First-principles data

Task: estimate the HSE result for Ca4Cu4As2BiSb (No. 44) (remark: doubtful: the cell and its end members may not have kept one structure).
Answer: mixing energy relative to Ca2Cu2AsSb and Ca2Cu2AsBi in the P-6m2 structure -0.336 meV atom⁻¹